Calculated properties

| compound | space group | system | theory | remark | result |
|---|---|---|---|---|---|
| CuBe | Pm-3m, no. 221 | tensile axis ∥ [111], all other σij = 0 | DFT-r2SCAN | past the first instability in r2SCAN | relative change in volume ΔV/V0 under 27.5% tensile strain 14.9 %; relative change in volume ΔV/V0 under 30% tensile strain 15.5 % |
| hydrogen-passivated Si(100)-2×1 surface with one hydrogen atom on each dimer atom | - | etch step (*Si)2(*SiH)Si• + COF2(g) → (*Si)2(*SiH)SiF + COF(g) (the dangling bond taking F from COF2), 1.18 nm² supercell | RPBE//r2SCAN+rVV10 | not checked against measurements | E_ads of the reactant (negative if bound) 0.16 eV; ΔE (separated reactants → separated products) -0.48 eV; adsorbed product complex energy with respect to the isolated reactants -0.30 eV; energy required to desorb the volatile reaction product -0.18 eV |
| CuAu-I ordered InGaAs2 | P-4m2 | Au on Ga's site, an ordered alloy, in its lowest form at each charge | DFT-HSE06 | not checked against measurements | formation energy relative to the unstrained crystal at -1.5% hydrostatic volume strain, charge -1, Fermi energy at the valence band edge 22 meV; formation energy relative to the unstrained crystal at +1.5% hydrostatic volume strain, charge -1, Fermi energy at the valence band edge -22 meV; E_form(ε_biax = -2%) − E_form(ε_biax = 0), (001) plane, q = -1, EF = EV 102 meV; E_form(ε_biax = +2%) − E_form(ε_biax = 0), (001) plane, q = -1, EF = EV -140 meV; change in defect formation energy at -1% strain under uniaxial stress along [100] of the tetragonal cell for charge state -1, Fermi level at the VBM -13 meV; change in defect formation energy at +1% strain under uniaxial stress along [100] of the tetragonal cell for charge state -1, Fermi level at the VBM -61 meV |
| the gas-phase insertion Ta(CH3)3Cl2 + GeH2 → Ta(GeH2Cl)(CH3)3Cl | - | - | ωB97X-D3(BJ) | - | distance between the Ta and Cl atoms of the reacting bond in the first reactant 2.33 Å; Mayer bond order (MBO) of the reactive Ta–Cl bond in the first reactant 1.11; Hirshfeld atomic charge on tantalum in reactant 1 0.68 e |